First-principles data

Crystal & Space group & System & Theory & Net magnetic moment [μB/atom] \\
\hline
(001) NiCu surface & C2/m, monoclinic & slab thickness = 4.2 Å & DFT-PBEsol & 0.19 \\